Computed values

We ran an optimally tuned hybrid (PBE-based) on magnesia (MgO) in #225 and found that its calculated energy difference ΔEg between the smallest direct and fundamental band gaps using the optimally tuned (OT) hybrid is 0.00 eV, its tuned amount of Fock exchange in the short range is 34.5 % and its spatial spread of the Wannier orbital on which the hybrid functional is tuned is 0.88 Å².
We ran an optimally tuned hybrid (PBE-based) on silicon disulfide (SiS2) in #199 and found that its calculated energy difference ΔEg between the smallest direct and fundamental band gaps using the optimally tuned (OT) hybrid is 0.00 eV, its tuned amount of Fock exchange in the short range is 33.6 % and its spatial spread of the Wannier orbital on which the hybrid functional is tuned is 1.95 Å².
When ZnGa2GeN4 in #31 is calculated with an optimally tuned hybrid (PBE-based, with a spin-orbit correction), the calculated energy difference ΔEg between the smallest direct and fundamental band gaps using the optimally tuned (OT) hybrid is 0.00 eV.
We ran an optimally tuned hybrid (PBE-based, with a spin-orbit correction) on Bi2Ti2O7 in Fd-3m and found that its calculated energy difference ΔEg between the smallest direct and fundamental band gaps using the optimally tuned (OT) hybrid is 0.00 eV.
When Y2Ti3O9 in P212121 is calculated with an optimally tuned hybrid (PBE-based, with a spin-orbit correction), the calculated energy difference ΔEg between the smallest direct and fundamental band gaps using the optimally tuned (OT) hybrid is 0.04 eV.
We ran an optimally tuned hybrid (PBE-based, with a spin-orbit correction) on Zn2TeS in I-42d and found that its calculated energy difference ΔEg between the smallest direct and fundamental band gaps using the optimally tuned (OT) hybrid is 0.00 eV.
We ran an optimally tuned hybrid (PBE-based, with a spin-orbit correction) on LuCuZn2Te4 in #160 and found that its calculated energy difference ΔEg between the smallest direct and fundamental band gaps using the optimally tuned (OT) hybrid is 0.93 eV.
We ran an optimally tuned hybrid (PBE-based, with a spin-orbit correction) on LiCu3Tc6Te3S8 in #167 and found that its calculated energy difference ΔEg between the smallest direct and fundamental band gaps using the optimally tuned (OT) hybrid is 0.00 eV.
When InAlF4 in #62 is calculated with an optimally tuned hybrid (PBE-based, with a spin-orbit correction), the calculated energy difference ΔEg between the smallest direct and fundamental band gaps using the optimally tuned (OT) hybrid is 0.61 eV.
When HfO2 in P42/nmc is calculated with an optimally tuned hybrid (PBE-based, with a spin-orbit correction), the calculated energy difference ΔEg between the smallest direct and fundamental band gaps using the optimally tuned (OT) hybrid is 0.07 eV.
When lithium yttrium fluoride (LiYF4) in #88 is calculated with an optimally tuned hybrid (PBE-based, with a spin-orbit correction), the calculated energy difference ΔEg between the smallest direct and fundamental band gaps using the optimally tuned (OT) hybrid is 0.00 eV.